the gas-phase dissociation GaCl3(NCMe) → GaCl2(NCMe) + Cl (NCMe: acetonitrile) was studied in B2GP-PLYP-D3(BJ)//ωB97X-D3(BJ) (remark: not checked against measurements), where its bond dissociation energy at 0 K equals 4.45 eV.

Within ωB97M-V//ωB97X-D3(BJ), the gas-phase dissociation InMe2(AsH3) → InMe2 + AsH3 (remark: not checked against measurements) is found to have a bond dissociation energy at 0 K of 0.16 eV.